Simulation summary

gas-phase reaction TaF4(OEt) → TaF4(OH) + C2H4 by PBE0-D3(BJ) => absolute value of the TS imaginary frequency 1028 cm-1, transition-state C-H bond length (bond being broken) 1.227 Å, transition-state O-C bond length (bond being broken) 2.226 Å, forming O-H bond length in the transition state 1.598 Å
non-crystalline InGaZnO₄, O atom (neighbours Ga at 1.92 Å (which has 5 O), Zn at 1.92 Å (3 O), Zn at 1.97 Å (4 O); 3.32 Å from the defect) at an O vacancy (charge 0; the missing O was bonded to 1 In, 1 Ga and 2 Zn; nearest metals Ga at 1.8 Å, In at 2.3 Å, Zn at 2.5 Å, Zn at 2.5 Å and Zn at 3.2 Å) by HSE06 ΔSCF on r²SCAN geometries (remark: not checked against measurements; a learned potential made the glass) => O 1s core-level binding energy shift relative to the O average in the defect-free film 0.07 eV
the gas-phase dissociative ionization e⁻ + SrS → Sr + S⁺ + 2 e⁻ by B2GP-PLYP-D3(BJ)//ωB97X-D3(BJ) (remark: not checked against measurements) => thermochemical threshold at 0 K 13.77 eV
alpha-Si₃N₄, Zn_Si center, substitutional on Wyckoff letter c (multiplicity 6), nitrogen coordination number 4, mean neighbour distance 1.73 Å by r2SCAN (remark: the spin is unsure) => unpaired electron count at charge 0 2, unpaired electron count at charge -1 1, unpaired electron count at charge -2 0.0, Zn local moment for q = 0 (PAW sphere) 0.07 μ_B